DFT results

HSE06 hybrid DFT predicts that a lithium atom occupying a cadmium lattice site in CdZnTe2 (P-4m2) has a charge-state transition level (−1/0) referenced to the VBM of 0.06 eV and a charge-state transition level (−1/0) under the CBM of 1.76 eV.
HSE06 hybrid DFT predicts that an antimony atom occupying a germanium lattice site in ZnGa2GeN4 (I-42m) has a charge-state transition level (0/+1) referenced to the VBM of 2.96 eV and a charge-state transition level (0/+1) under the CBM of 0.03 eV.
r2SCAN with HSE06 band edges gives the hydrogen interstitial in SnGeO4 (I4_1md) a charge-state transition level (0/+1) referenced to the VBM of 3.04 eV and a charge-state transition level (0/+1) under the CBM of 0.01 eV.
HSE06 hybrid DFT predicts that a gallium atom occupying a germanium lattice site in GeSi7 (P-43m) has a charge-state transition level (−1/0) referenced to the VBM of 0.05 eV and a charge-state transition level (−1/0) under the CBM of 0.92 eV.
r2SCAN with HSE06 band edges predicts that a fluorine atom occupying a selenium lattice site in CuAlSeS (I2_12_12_1) has a charge-state transition level (−1/+1) referenced to the VBM of 1.77 eV and a charge-state transition level (−1/+1) under the CBM of 0.86 eV.
HSE06 hybrid DFT predicts that a nitrogen atom occupying a sulfur lattice site in Ac3Si2S8I (C2/c) (Wyckoff site 8f, x = 0.15, y = 0.1, z = 0.85) (remark: further charges may be stable) has a charge-state transition level (−1/0) referenced to the VBM of 0.65 eV and a charge-state transition level (−1/0) under the CBM of 3.36 eV.
r2SCAN+rVV10 with HSE06 band edges gives a fluorine atom occupying a selenium lattice site in wurtzite-stannite Ag2HgSnSe4 (site 4b, x/a = 0.26, y/b = 0.16, z/c = 0.37) a charge-state transition level (0/+1) referenced to the VBM of 0.43 eV and a charge-state transition level (0/+1) under the CBM of 0.01 eV.
r2SCAN with HSE06 band edges gives Cl on S's site in HgBeS2 (I-42d) (remark: further charges may be stable) a charge-state transition level (−1/+1) referenced to the VBM of 2.30 eV and a charge-state transition level (−1/+1) under the CBM of 0.20 eV.
r2SCAN with HSE06 band edges predicts that a nitrogen atom occupying a selenium lattice site in Ag2SiSe3 (P2_1/c) (reduced coordinates (0.34, 0.18, 0.02), position 4e) has a charge-state transition level (−1/0) referenced to the VBM of 0.13 eV and a charge-state transition level (−1/0) under the CBM of 1.55 eV.
HSE06 hybrid DFT predicts that Co on Zn's site in SrZnAsF (P4/nmm) has a charge-state transition level (−1/0) referenced to the VBM of 0.85 eV and a charge-state transition level (−1/0) under the CBM of 0.66 eV.
PBE0 predicts that the complex formed by a hafnium atom occupying an aluminum lattice site and a silicon atom occupying an aluminum lattice site in theta-Al2O3 (C2/m) has a charge-state transition level (0/+2) referenced to the VBM of 5.26 eV, a charge-state transition level (−1/0) referenced to the VBM of 6.47 eV and a charge-state transition level (−2/−1) referenced to the VBM of 6.68 eV.
r2SCAN with HSE06 band edges predicts that a magnesium atom occupying a copper lattice site in LaCuHf2N4 (Cmcm) (remark: further charges may be stable) has a charge-state transition level (0/+1) referenced to the VBM of 1.00 eV and a charge-state transition level (0/+1) under the CBM of 0.00 eV.